Calculated properties

Crystal, Symmetry, System, Theory, Remark, Result
Sb2Se2Te, R3m, "under uniaxial strain of -3% in the [0001] direction, other dimensions fixed", r2SCAN+D3(BJ), -, average nearest-neighbor distance ⟨d_NN⟩ 2.895 Å; smallest first-neighbour distance of selenium 2.807 Å; longest Se–X distance (X = first-shell neighbor) 3.003 Å
NiAs-type scandium monotelluride, -, "(11-20) plane strained biaxially by +2%, remaining dimensions unchanged", r²SCAN, -, average nearest-neighbor distance ⟨d_NN⟩ 2.985 Å; smallest first-neighbour distance of scandium 2.985 Å; longest Sc–X distance (X = first-shell neighbor) 2.998 Å
TiPtPd2 intermetallic, P4/mmm, using the HfPtPd2 cell parameters, r²SCAN, -, average nearest-neighbor distance ⟨d_NN⟩ 2.805 Å; average Ti-site bond length (12 nearest neighbors) 2.819 Å
tetradymite-type Bi2Te2Se, R-3m, +3.6% shear strain between [11-20] and [1-100], r2SCAN+D3(BJ), -, average nearest-neighbor distance ⟨d_NN⟩ 3.038 Å; smallest first-neighbour distance of bismuth 3.028 Å; longest Bi–X distance (X = first-shell neighbor) 3.112 Å
dicobalt nitride (Co2N), Pnnm, under +5.4% shear between [010] and [100], r²SCAN, -, average nearest-neighbor distance ⟨d_NN⟩ 1.853 Å; smallest first-neighbour distance of nitrogen 1.819 Å; longest N–X distance (X = first-shell neighbor) 1.906 Å
dizinc titanate (Zn2TiO4), C2/m, using the Zn2HfO4 cell parameters, r²SCAN, -, average nearest-neighbor distance ⟨d_NN⟩ 1.964 Å; average Ti-site bond length (6 nearest neighbors) 2.036 Å
Ca2LaTaO6, R-3, "+1.6% biaxial strain in the (0001) plane, other dimensions held", r²SCAN, -, average nearest-neighbor distance ⟨d_NN⟩ 2.127 Å; smallest first-neighbour distance of calcium 2.368 Å; longest Ca–X distance (X = first-shell neighbor) 2.517 Å
ScAgSSe, Cm, "(010) plane strained biaxially by -3%, remaining dimensions unchanged", r²SCAN, -, average nearest-neighbor distance ⟨d_NN⟩ 2.588 Å; smallest first-neighbour distance of silver 2.603 Å; longest Ag–X distance (X = first-shell neighbor) 2.787 Å
La2NbAsO8, I-4m2, "(100) plane strained biaxially by +2%, remaining dimensions unchanged", r²SCAN, -, average nearest-neighbor distance ⟨d_NN⟩ 1.896 Å; smallest first-neighbour distance of niobium 1.853 Å; longest Nb–X distance (X = first-shell neighbor) 1.856 Å
Mo3W5, C2, on the lattice of Nb3W5, r²SCAN, -, average nearest-neighbor distance ⟨d_NN⟩ 2.777 Å; average Mo-site bond length (8 nearest neighbors) 2.781 Å
litharge (lead monoxide), -, "(110) plane strained biaxially by +3%, remaining dimensions unchanged", r2SCAN+rVV10, -, average nearest-neighbor distance ⟨d_NN⟩ 2.333 Å; smallest first-neighbour distance of oxygen 2.333 Å; longest O–X distance (X = first-shell neighbor) 2.333 Å
BaAuIn3, I4mm, "+2% biaxial strain in the (110) plane, other dimensions held", r²SCAN, -, average nearest-neighbor distance ⟨d_NN⟩ 2.993 Å; smallest first-neighbour distance of barium 3.659 Å; longest Ba–X distance (X = first-shell neighbor) 4.007 Å
Ti2Sn intermetallic, I4/mmm, under +3.6% shear between [001] and [100], r²SCAN, -, average nearest-neighbor distance ⟨d_NN⟩ 2.833 Å; smallest first-neighbour distance of tin 2.869 Å; longest Sn–X distance (X = first-shell neighbor) 2.995 Å
titanium niobium fluoride (TiNbF6), Fm-3m, -, r²SCAN, doubtful, average nearest-neighbor distance ⟨d_NN⟩ 1.974 Å
K2NaBi intermetallic, F-43m, using the K2NaSb cell parameters, r²SCAN, -, average nearest-neighbor distance ⟨d_NN⟩ 3.504 Å; average Bi-site bond length (8 nearest neighbors) 3.504 Å
strontium scandium bismuth oxide (Sr2ScBiO6), R-3, using the Ba2ScBiO6 cell parameters, PBEsol, -, average nearest-neighbor distance ⟨d_NN⟩ 2.208 Å; average Sr-site bond length (12 nearest neighbors) 2.964 Å
anti-K2NiF4-type Ca4Bi2O, -, under +4.5% shear between [100] and [001], r²SCAN, -, average nearest-neighbor distance ⟨d_NN⟩ 2.712 Å; smallest first-neighbour distance of bismuth 3.250 Å; longest Bi–X distance (X = first-shell neighbor) 3.379 Å
W8NbMo, P-1, "-4.5% biaxial strain in the (001) plane, other dimensions held", r²SCAN, -, average nearest-neighbor distance ⟨d_NN⟩ 2.631 Å; smallest first-neighbour distance of niobium 2.637 Å; longest Nb–X distance (X = first-shell neighbor) 2.722 Å
dipotassium telluride (K2Te), Fm-3m, "under uniaxial strain of +4.5% in the [001] direction, other dimensions fixed", HSE06, -, average nearest-neighbor distance ⟨d_NN⟩ 3.603 Å; smallest first-neighbour distance of potassium 3.603 Å; longest K–X distance (X = first-shell neighbor) 3.603 Å
Rb2PdHg2Cl8, C2/m, +1.5% shear strain between [010] and [001], r²SCAN, -, average nearest-neighbor distance ⟨d_NN⟩ 2.488 Å; smallest first-neighbour distance of rubidium 3.368 Å
TaIr2Cu intermetallic, I4/mmm, "(001) plane strained biaxially by +1.6%, remaining dimensions unchanged", r²SCAN, -, average nearest-neighbor distance ⟨d_NN⟩ 2.716 Å; smallest first-neighbour distance of iridium 2.716 Å; longest Ir–X distance (X = first-shell neighbor) 2.882 Å
lead chromium oxide (Pb2CrO4), I4/mmm, using the Ba2CrO4 cell parameters, PBEsol, -, average nearest-neighbor distance ⟨d_NN⟩ 2.147 Å; average Pb-site bond length (9 nearest neighbors) 2.732 Å
W2NbRu2Cu intermetallic, P4mm, using the Ta2NbRu2Cu cell parameters, PBEsol, -, average nearest-neighbor distance ⟨d_NN⟩ 2.642 Å; average distance from the W site to its first coordination shell 2.808 Å
Ca2Mg2Au4AlGa, C222, "(010) plane strained biaxially by -4.5%, remaining dimensions unchanged", r²SCAN, -, average nearest-neighbor distance ⟨d_NN⟩ 2.690 Å; smallest first-neighbour distance of aluminum 2.569 Å; longest Al–X distance (X = first-shell neighbor) 2.828 Å
niobium ruthenium arsenide (NbRuAs), F-43m, using the NbRuSb cell parameters, r²SCAN, -, average nearest-neighbor distance ⟨d_NN⟩ 2.668 Å; average As-site bond length (4 nearest neighbors) 2.668 Å
SnIn, C2/m, on the lattice of AgIn, PBEsol, -, average nearest-neighbor distance ⟨d_NN⟩ 2.852 Å; average Sn-site bond length (10 nearest neighbors) 2.997 Å
Cd4Cu, I4/mmm, on the lattice of Au4Cu, r²SCAN, -, average nearest-neighbor distance ⟨d_NN⟩ 2.746 Å; average Cd-site bond length (12 nearest neighbors) 2.882 Å
GaAlAs2, Pmm2, on the lattice of GaAlP2, r²SCAN, -, average nearest-neighbor distance ⟨d_NN⟩ 2.363 Å; average As-site bond length (4 nearest neighbors) 2.365 Å
Mg2HgSeTe2, Cm, using the Cd2HgSeTe2 cell parameters, HSE06, -, average nearest-neighbor distance ⟨d_NN⟩ 2.718 Å; average Mg-site bond length (4 nearest neighbors) 2.764 Å
NbTiMn4 intermetallic, F-43m, using the HfTiMn4 cell parameters, PBEsol, -, average nearest-neighbor distance ⟨d_NN⟩ 2.527 Å; average Nb-site bond length (16 nearest neighbors) 2.839 Å
TaCrC, P3m1, -, r²SCAN, "doubtful: the cells may be in different spin or electronic states, so their differences needn't come from the stated change", average nearest-neighbor distance ⟨d_NN⟩ 2.044 Å
barium gallium oxide (Ba3Ga2O6), I4/mmm, using the Ba3In2O6 cell parameters, r²SCAN, -, average nearest-neighbor distance ⟨d_NN⟩ 2.213 Å; average Ga-site bond length (5 nearest neighbors) 2.079 Å